Simulation summary

r2SCAN meta-GGA run on Ni4P3S5 (space group R3) finished: stiffness matrix element C15 = 0.8 GPa
r2SCAN+rVV10 run on rhombohedral AgBi2SbS6 (space group R3, #146) finished: stiffness matrix element C11 = 87.4 GPa, stiffness matrix element C12 = 64.8 GPa, stiffness matrix element C13 = 30.2 GPa, stiffness matrix element C33 = 43.0 GPa, stiffness matrix element C44 = 14.5 GPa, stiffness matrix element C14 = -0.4 GPa
r2SCAN meta-GGA run on tetragonal Sr2MgPd3Ge4 (space group P-4m2, #115) finished: stiffness matrix element C11 = 126 GPa, stiffness matrix element C12 = 44.7 GPa, stiffness matrix element C13 = 68.6 GPa, stiffness matrix element C33 = 120 GPa, stiffness matrix element C44 = 41.9 GPa, stiffness matrix element C66 = 23.9 GPa
r2SCAN meta-GGA run on hexagonal Y2NbIr3 (space group P63/mmc, #194) finished: stiffness matrix element C11 = 304 GPa, stiffness matrix element C12 = 107 GPa, stiffness matrix element C13 = 130 GPa, stiffness matrix element C33 = 320 GPa, stiffness matrix element C44 = 39.1 GPa